Simulation summary

AgBaGeLiS4 (No. 82) by r²SCAN+SOC => valence-band spin-splitting energy 0.00 meV, spin splitting Δ_CB 0.00 meV
Ga3PSe3 (No. 31) by r²SCAN+SOC => valence-band spin-splitting energy 0.00 meV, spin splitting Δ_CB 0.00 meV